First-principles data

| Crystal | Symmetry | System | Theory | Result | experimental value |
|---|---|---|---|---|---|
| monoclinic MgAg₂ | C2/m, #12 | (110) face, 8.9-Å-thick slab | LDA | work function φ 4.11 eV | - |
| monoclinic SnPbSi₂CGe₃ | Pm, #6 | - | r²SCAN | density ρ 5.724 g cm⁻³; mean nearest-neighbor separation 2.240 angstrom; a 6.891 angstrom; b-axis length 3.933 angstrom; c-axis lattice parameter 6.943 angstrom; β (conventional cell) 109.4 degrees | - |
| BaSb2O6 | P-31m | neutral Sb vacancy, 27-atom cell | PBEsol+D3 | calculated widest gap in the density of states around EF 2.284 eV; calculated HOMO-LUMO gap 0.307 eV | - |
| rhombohedral Zn₂SSe | R3m, #160 | (112̄0) face, 7.9-Å-thick slab | HSE06 | ionization potential 6.57 eV | - |
| zincblende gallium monophosphide | F4̄3m, #216 | (110) face, 5.8-Å-thick slab | PBE | surface energy γ 0.80 J m-2 | surface energy = 1.9 J/m² (zinc-blende, (110) face) |
| CrB-type HfNi | - | (010) face, 14.6-Å-thick slab | PBEsol | near-Fermi-level density of states (DOS, window half-width ≈ 0.2 eV) 0.756 states/eV per atom | - |
| cassiterite (tin(IV) oxide) | - | (100) face, 4.8-Å-thick slab | PBEsol | electron affinity 6.19 eV | SnO2 (P42/mnm): electron affinity = 4.3 eV |
| Ge2N2O | Cc | (010) surface, 8.1 Å film | PBEsol | mean nearest-neighbor separation 1.796 angstrom; slab thickness between the outermost nuclei 7.120 angstrom; shortest nearest-neighbor distance 1.734 angstrom | - |